Computed values

Q: What does r2SCAN+SOC give for Ag2MgF4 [I4/mmm, no. 139]?
A: The valence-band spin splitting is 0.00 meV, the spin-splitting coefficient αVB is 0.00 eV Å, the conduction-band spin splitting is 0.00 meV and the SOC-induced spin-splitting parameter α (conduction band) is 0.00 eV Å.